First-principles data

Calculations on the (11-20) surface of B2NP (R3m) (8.7 Å film) with PET-OMAD-S (machine-learned potential) yield a surface energy of 0.71 J/m². With PBE, we obtain for a (0 0 1) slab of orthorhombic Ti$_3$Sn (Cmcm, #63) (4.7 Å slab) a density of states within about 0.2 eV of the Fermi level of 1.995 states/eV per atom.